Formula & Case & Theory & Remark & Electrostatic potential step (vacuum above minus below) [mV] \\
\hline
a bilayer of PtSSe (S-Pt-Se from the bottom) on PtS2 in AbC CaB stacking & sites lettered from the bottom, anions in capitals, strained to a common lattice & HSE06-D3(BJ) on r²SCAN+rVV10 geometries & not checked against measurements & 762.3 \\
a bilayer of GaSe-type Ga2SSe (Se-Ga-Ga-S from the bottom) on PtSe2 midway between AbC AccA and AbC BaaB stacking & sites lettered from the bottom, anions in capitals, strained to a common lattice & HSE06-D3(BJ) on r²SCAN+rVV10 geometries & not checked against measurements; rough at this method's coarser settings & -106.2 \\